First-principles data

When Ca₂MoO₅ (C2, no. 5) is calculated with HSEsol, the elastic Debye temperature θD is 409.0 K.
When Rb2HfF4Cl2 (C2/m) is calculated with HSE, the elastic Debye temperature θD is 165.2 K.